DFT results

Task: estimate the PBEsol result for SrFI (No. 129) (lattice parameters set to BaFI values).
Answer: average Sr-site bond length (4 nearest neighbors) 2.568 angstrom